Computed values

With r²SCAN+rVV10, we obtain for AgSeO3 (P21/m) a Bader partial charge averaged over Ag sites of 0.91 e, a Bader partial charge averaged over Se sites of 2.20 e and a Bader partial charge averaged over O sites of -1.03 e.
With r²SCAN+rVV10, we obtain for C7H6Cl2N4 (P21/c) a Bader partial charge averaged over C sites of 0.41 e, a Bader partial charge averaged over H sites of 0.10 e, a Bader partial charge averaged over N sites of -0.76 e and a Bader partial charge averaged over Cl sites of -0.23 e.
Calculations on C6H8BaN6O8 (P-1) with r²SCAN+rVV10 yield a Bader partial charge averaged over Ba sites of 1.70 e, a Bader partial charge averaged over C sites of 1.97 e, a Bader partial charge averaged over O sites of -1.27 e, a Bader partial charge averaged over N sites of -1.34 e and a Bader partial charge averaged over H sites of 0.58 e.
Calculations on CuAg3F7 (Cc) with r²SCAN+U yield a Bader partial charge averaged over Ag sites of 1.12 e, a Bader partial charge averaged over Cu sites of 1.43 e and a Bader partial charge averaged over F sites of -0.68 e.
Calculations on C13H8N2O5 (P-1) with r²SCAN+rVV10 yield a Bader partial charge averaged over C sites of 0.11 e, a Bader partial charge averaged over H sites of 0.12 e, a Bader partial charge averaged over O sites of -0.63 e and a Bader partial charge averaged over N sites of 0.37 e.
With DFT (r2SCAN), we obtain for In3PtCa3Ge2 (P-62m) a Bader partial charge averaged over Ca sites of 1.37 e, a Bader partial charge averaged over Pt sites of -1.63 e, a Bader partial charge averaged over In sites of 0.13 e and a Bader partial charge averaged over Ge sites of -1.43 e.
Calculations on RhNiGe (Pnma) with DFT (r2SCAN) yield a Bader partial charge averaged over Ni sites of -0.03 e, a Bader partial charge averaged over Rh sites of -0.27 e and a Bader partial charge averaged over Ge sites of 0.30 e.
Calculations on MgCa5 (P4/mmm) with DFT (r2SCAN) yield a Bader partial charge averaged over Ca sites of 0.39 e and a Bader partial charge averaged over Mg sites of -1.94 e.
With DFT (r2SCAN), we obtain for VPdAu6 (P4/mmm) a Bader partial charge averaged over V sites of 1.26 e, a Bader partial charge averaged over Pd sites of 0.04 e and a Bader partial charge averaged over Au sites of -0.22 e.
With DFT (r2SCAN), we obtain for GaCoY2C (P4/mmm) a Bader partial charge averaged over Y sites of 1.66 e, a Bader partial charge averaged over Co sites of -0.11 e, a Bader partial charge averaged over Ga sites of -1.49 e and a Bader partial charge averaged over C sites of -1.71 e.
Calculations on Y2IrGa3 (P63/mmc) with DFT (r2SCAN) yield a Bader partial charge averaged over Y sites of 1.52 e, a Bader partial charge averaged over Ir sites of -1.83 e and a Bader partial charge averaged over Ga sites of -0.40 e.
Calculations on CaBa4Se5 (R-3m) with r²SCAN+rVV10 yield a Bader partial charge averaged over Ba sites of 1.43 e, a Bader partial charge averaged over Ca sites of 1.53 e and a Bader partial charge averaged over Se sites of -1.45 e.
With r²SCAN+rVV10, we obtain for RbNaB2Br8 (R-3) a Bader partial charge averaged over Rb sites of 0.87 e, a Bader partial charge averaged over Na sites of 0.88 e, a Bader partial charge averaged over B sites of 1.52 e and a Bader partial charge averaged over Br sites of -0.60 e.
Calculations on CsRbY2S4 (P-6m2) with r²SCAN+rVV10 yield a Bader partial charge averaged over Cs sites of 0.78 e, a Bader partial charge averaged over Rb sites of 0.80 e, a Bader partial charge averaged over Y sites of 2.04 e and a Bader partial charge averaged over S sites of -1.42 e.
With DFT (r2SCAN), we obtain for Ga2FeNb6 (P-62m) a Bader partial charge averaged over Nb sites of 0.61 e, a Bader partial charge averaged over Fe sites of -1.36 e and a Bader partial charge averaged over Ga sites of -1.14 e.
Calculations on Ni10ZnP3 (P-3m1) with DFT (r2SCAN) yield a Bader partial charge averaged over Ni sites of 0.08 e, a Bader partial charge averaged over Zn sites of 0.36 e and a Bader partial charge averaged over P sites of -0.39 e.